Simulation summary

formula  functional  remark  result
gas-phase reaction GeMe3(OEt) → GeMe3 + OEt  PBE0-D3(BJ)  -  Ge-O internuclear distance to the outgoing ligand in the undissociated reactant 1.792 Å; total Wiberg-Mayer bond order to the leaving ligand 0.75; relaxed force constant of the cleaved bond, before cleavage 350 N/m; Bader charge of the leaving ligand in the reactant -0.67 e; electronic dissociation energy to unrelaxed fragments 396 kJ/mol
gas-phase reaction Ge(NMe2)(OiPr)3 → Ge(NMe2)(OiPr)2 + OiPr  PBE0-D3(BJ)  -  Ge-O internuclear distance to the outgoing ligand in the undissociated reactant 1.761 Å; total Wiberg-Mayer bond order to the leaving ligand 0.76; relaxed force constant of the cleaved bond, before cleavage 385 N/m; Bader charge of the leaving ligand in the reactant -0.64 e; electronic dissociation energy to unrelaxed fragments 404 kJ/mol
gas-phase reaction GeCl4(OMe2) → GeCl4 + Me2O  PBE0-D3(BJ)  a ligand is only loosely held  Ge-O internuclear distance to the outgoing ligand in the undissociated reactant 3.304 Å; total Wiberg-Mayer bond order to the leaving ligand 0.00; Bader charge of the leaving ligand in the reactant 0.00 e; electronic dissociation energy to unrelaxed fragments 20 kJ/mol
gas-phase reaction GeCl2(OH)2 → GeCl2(OH) + OH  PBE0-D3(BJ)  -  Ge-O internuclear distance to the outgoing ligand in the undissociated reactant 1.737 Å; total Wiberg-Mayer bond order to the leaving ligand 0.83; relaxed force constant of the cleaved bond, before cleavage 444 N/m; Bader charge of the leaving ligand in the reactant -0.59 e; electronic dissociation energy to unrelaxed fragments 421 kJ/mol